First-principles data

| crystal | space group | method | B$_{0}$ [GPa] |
|---|---|---|---|
| beta-HfMo2O8 | C2/c | r2SCAN meta-GGA | 107 |
| AlHf$_{5}$In$_{2}$ | No. 139 | r2SCAN meta-GGA | 108 |